Calculated properties

crystal & system & theory & remark & migration energy of the Si–vacancy pair on Cu sites along [-101] [eV] & migration energy of the Si–vacancy pair on Cu sites along [1-21] [eV] \\
\hline
Si diffusion along the coincidence interface of Cu(111) with Si-terminated 3C-SiC(111) & 13:9 supercell match, relative rotation 13.9°, with the strain (-1.4% and -1.4%) applied to SiC & r2SCAN meta-GGA & this method missed its lab check; an idealized interface & 0.97 & 0.97 \\